Computed values

r2SCAN+rVV10 run on Sn(NMe2)4 adsorbed on bare amorphous InGaZnO4, coverage 0.86 × 10¹⁴ cm⁻², molecular state (remark: one small patch, and a learned potential made the glass) finished: minimum Sn-O distance between adsorbate Sn and surface O = 2.08 angstrom, minimum N-In distance between adsorbate N and surface In = 2.20 angstrom, minimum N-Ga distance between adsorbate N and surface Ga = 2.05 angstrom, minimum N-Zn distance between adsorbate N and surface Zn = 2.03 angstrom, maximum change in Sn–N bond length upon adsorption = 0.362 angstrom, maximum change in C–N bond length upon adsorption = 0.033 angstrom
r2SCAN+rVV10 run on α-cristobalite SiO2(101) (4.9 single silanols per nm²) with adsorbed SnF4, coverage 0.61 × 10¹⁴ cm⁻², molecular state finished: minimum Sn-O distance between adsorbate Sn and surface O = 2.23 angstrom, shortest O-H···F hydrogen bond length, from surface H to acceptor F = 1.70 angstrom, maximum change in Sn–F bond length upon adsorption = 0.055 angstrom
r2SCAN+rVV10 run on SnBr4 adsorbed on hydroxylated α-Al2O3(0001), with 15.3 bridging OH per nm², coverage 0.73 per nm², intact (remark: a bond of the surface opens) finished: minimum Sn-O distance between adsorbate Sn and surface O = 2.08 angstrom, shortest O-H···Br hydrogen bond length, from surface H to acceptor Br = 2.32 angstrom, maximum change in Br–Sn bond length upon adsorption = 0.147 angstrom